Computed values

At the DFT-PBEsol level, CaHf3N4 [Cmmm] shows a D_calc of 11.04 g/cm3, an energy relative to the most stable decomposition products of 15 meV atom⁻¹ and a density of states at the Fermi level of 0.20 per eV per atom.

At the DFT-r2SCAN level, Nb₆O (0 1 2) [No. 70] shows a surface energy σ of 2.37 J m-2.

At the r2SCAN+D4 level, GeSi₄As [No. 166] shows a volume per atom of 21.3 Å³/atom.

According to DFT-PBEsol, RuPdBe₂ [No. 51] has a volume per atom of 10.7 Å³/atom.